Simulation summary

* clean (0001) surface of cobalt, reaction Ru(EtCp)2 → C14H17Ru* + H* (by C-H scission; Ru(EtCp)2 = bis(ethylcyclopentadienyl)ruthenium) at a full inhibitor layer of bis(dimethylamino)dimethylsilane (bound by SiMe2(NMe2)2 → SiC6H17N2* + ½ H2; 0.7 per nm²), 1.47 nm² periodic slab model: r²SCAN+rVV10 (remark: the inhibitors move aside, over an unknown barrier) q_B(reacting Co, TS) from Bader charge analysis 0.00 e, q_B(reacting C, TS) from Bader charge analysis -0.35 e, q_B(reacting H, TS) from Bader charge analysis -0.02 e